According to isotropic Eliashberg theory in r2SCAN, Ti7N6 (space group R-3) has a superconducting T_c within the isotropic approximation to Eliashberg theory of 0.7 K. According to isotropic Eliashberg theory in r2SCAN, Mg₃B₅C (space group Cmmm) has a superconducting T_c within the isotropic approximation to Eliashberg theory of 1.9 K.